{"compound": "BaCaSi4", "space_group": "P-3m1", "method": "GGA-PBEsol", "softest optical mode frequency at q = 0 (negative if unstable) [cm⁻¹]": 102.3, "ρph(300 K) in the ab plane [μΩ·cm]": 19.39, "phonon-limited resistivity along the c axis at 300 K [μΩ·cm]": 44.66, "λep": 0.304, "electron mean free path (EMFP) at 300 K [nm]": 10.57}
{"compound": "InAlB2N4", "space_group": "#6", "method": "PET-OMAD-S (machine-learned potential)", "bulk modulus [GPa]": 235}